Calculated properties

InPdPtSc (F-43m) | rev-vdW-DF2 | density of states within about 0.2 eV of the Fermi level 0.484 states/eV per atom | mean Fermi velocity 6.602 10⁵ m/s